DFT results

Within DFT-LDA, cubic Pd6BBi2 in #225 is found to have a theoretical band gap of 0.00 eV.
trigonal NaScW2O8 in #164 was studied in DD-r2SCANH, where its theoretical smallest direct gap equals 7.364 eV and its median energy of the optical transitions equals 11.51 eV.
When SrMoO3 (Pm-3m) is measured, the shear modulus is 70 GPa (cubic perovskite). Within HSE, cubic SrMoO3 in Pm-3m is found to have a density of states within about 0.2 eV of the Fermi level of 0.287 states/eV per atom, a shear modulus (Hill average) of 94.30 GPa, a Young's modulus (Hill average) of 245.9 GPa, an elastic constant C11 of 398.4 GPa, an elastic constant C12 of 114.4 GPa and an elastic constant C44 of 71.29 GPa.
hexagonal Mg4Pt2GaSn in #187 (ε_[1-100] = +1%, uniaxial) was studied in SevenNet-0 (machine-learned potential), where its volume equals 19.1 Å³ per atom.
cubic BaPbTaNbO6 in #216 was studied in SCAN+rVV10, where its formation energy equals -2.74 eV per atom.
Within GGA-PBEsol, KAgO2 in Cmcm is found to have a formation energy of -0.76 eV per atom.
rhombohedral AgIn4 in #166 was studied in r²SCAN, where its density of states within about 0.2 eV of the Fermi level equals 0.433 states/eV per atom.
hexagonal Mo4AlGeC2 in #187 (ε_biax = +1.2% in the (10-10) plane) was studied in r²SCAN, where its lattice constant c equals 13.15 Å, its density equals 7.827 g/cm³, its mean distance to the nearest neighbour equals 2.271 Å, its shortest distance from Mo to its first shell of neighbours equals 2.103 Å, its longest distance from Mo to its first shell of neighbours equals 2.140 Å and its strain normal to the (10-10) plane equals -1.014 %.
Within HSE, triclinic K2Sb2SSe3 in #1 is found to have a mean electron effective mass of 0.45 electron masses.
tetragonal Nb5Te2 in #139 (ε_biax = -1% in the (001) plane) was studied in r2SCAN+D3(BJ), where its lattice constant a equals 3.405 Å, its lattice constant c equals 24.81 Å, its density equals 8.307 g/cm³, its mean distance to the nearest neighbour equals 2.853 Å, its shortest distance from Te to its first shell of neighbours equals 2.839 Å and its longest distance from Te to its first shell of neighbours equals 3.405 Å.
monoclinic Y2FeCoGe4 in #5 (C2-ordered) was studied in SevenNet-0 (machine-learned potential), where its formation energy equals -0.60 eV per atom.
palladium was studied in GFN1-xTB (tight binding), where its energy relative to the P63/mmc structure equals -14.10 meV/atom.
trigonal WTaSi4C6 in #156 was studied in rSCAN (remark: doubtful: it includes the strain energy of another functional's geometry), where its formation energy equals -0.01 eV per atom.
Within GGA-PBEsol, trigonal SnMn2F6 in #162 (remark: doubtful) is found to have a hole mass (harmonic mean over directions) of 3.070 m_e.
monoclinic CsIBr in #8 (Cm atomic arrangement with 25% mixed pairs) was studied in MACE-MPA-0 (machine-learned potential), where its formation energy equals -1.32 eV per atom.
tetragonal Mn7Ru in #139 was studied in MACE-MPA-0 (machine-learned potential) (remark: not the ground state), where its formation energy equals -0.01 eV per atom.